Calculated properties

With r2SCAN, we obtain for TiCuSiP (P4/nmm) (on the lattice of ZrCuSiP) a nearest-neighbor distance averaged over all atoms of 2.543 angstrom and a mean Ti-site bond distance (CN = 12) of 2.889 angstrom.
Calculations on Pd2AuCu intermetallic (P4/mmm, No. 123) with r2SCAN yield an average DOS within approximately ±0.2 eV of the Fermi level of 0.603 states/eV per atom, a Fermi-surface average of v_F of 4.860 10⁵ m/s, a ħω_p (directional average) of 6.407 eV, an intraband plasma energy for polarisation parallel to the basal plane of 6.650 eV, an unscreened plasma frequency along c of 5.889 eV and an orientation-averaged ρλ product of 9.418 10⁻¹⁶ Ω m².
With MS2, we obtain for GaAl3As3Sb (P3m1, No. 156) (-2.4% (0001) biaxial strain) a V/N of 23.6 Å^3/atom.
With HSE06, we obtain for CuAuZnSiSe4 (I-4) a computed minimum direct band gap of 1.425 eV and a hole effective mass (harmonic mean over directions) of 0.291 mₑ.
With PBEsol, we obtain for RbZn2BO3Cl2 (R32, No. 155) (under an applied pressure of 3 GPa) (remark: without LO-TO splitting) a highest phonon wavenumber at q = 0 (without LO–TO splitting) of 1274 cm⁻¹.
With r2SCAN, we obtain for the zirconium copper germanide Zr3Cu4Ge2 (P-62m, No. 189) a V/N of 15.8 Å^3/atom.
Calculations on the lutetium iridium fluoride LuIrF6 (R-3, No. 148) with BLYP yield a heat of formation of -2.86 eV per atom.
With r2SCAN, we obtain for Sr3AlO (Pm-3m) (on the lattice of Sr3InO) (remark: without LO-TO splitting) a highest phonon wavenumber at q = 0 (without LO–TO splitting) of 229 cm⁻¹.